First-principles data

PrInTe2 [R-3m] / r²SCAN+rVV10 / shear modulus: 20 GPa / Young's modulus: 50 GPa
Cs2TiS3 [Cmcm] / r²SCAN+rVV10 / shear modulus: 14 GPa / Young's modulus: 36 GPa
NiO(OH) [Cm] / r²SCAN+U / shear modulus: 51 GPa / Young's modulus: 133 GPa
GeS2 [P21/c] / r²SCAN+rVV10 / shear modulus: 9 GPa / Young's modulus: 23 GPa [measured: GeS2 (amorphous): shear modulus 6.06 GPa (glass, listed for glass transition range), Young's modulus 20 GPa]
Ca2Co2I [P63/mmc] / DFT (r2SCAN) / shear modulus: 26 GPa / Young's modulus: 66 GPa
TiCr2 [Fd-3m] / DFT (r2SCAN) / shear modulus: 80 GPa / Young's modulus: 212 GPa
ThSc2 [Cmcm] / DFT (r2SCAN) / shear modulus: 18 GPa / Young's modulus: 49 GPa
Cd2GeSiP4 [I-4] / DFT (r2SCAN) / shear modulus: 41 GPa / Young's modulus: 104 GPa
Co13Ni16 [I-43m] / DFT (r2SCAN) / shear modulus: 62 GPa / Young's modulus: 171 GPa
Ca3SnTe4 [R-3m] / DFT (r2SCAN) / shear modulus: 26 GPa / Young's modulus: 64 GPa
In36TcTe18Se17 [P3m1] / DFT (r2SCAN) / shear modulus: 12 GPa / Young's modulus: 31 GPa
Ti5C3As2 [R-3m] / DFT (r2SCAN) / shear modulus: 91 GPa / Young's modulus: 236 GPa
Gd12BiTa3O28 [C2/m] / DFT (r2SCAN) / shear modulus: 80 GPa / Young's modulus: 201 GPa
Fe6Co [R-3m] / r²SCAN+rVV10 / shear modulus: 71 GPa / Young's modulus: 191 GPa
Mg2ZnS3 [Cc] / r²SCAN+rVV10 / shear modulus: 24 GPa / Young's modulus: 64 GPa
CF4 [C2/c] / r²SCAN+rVV10 / shear modulus: 5 GPa / Young's modulus: 14 GPa